Simulation summary

uncovered (111) face of copper, surface Cu atom (bonded to 9 Cu, and to Cl of the adsorbate; level with the adsorbate-free surface's top heavy atom; one of 9 alike) beside reacted SbCl3 (split into Sb (on Cu) and 3 × Cl (on Cu)), θ = 1.14 nm⁻² / r2SCAN on r2SCAN+rVV10 geometries (remark: other products may be lower) / ground-state QTAIM charge of Cu 0.14 e / net Bader charge of the core-ionized copper atom, core-hole charge included 0.64 e / range (max − min) of Cu 2p3/2 shifts over like atoms in the initial-state approximation 0.11 eV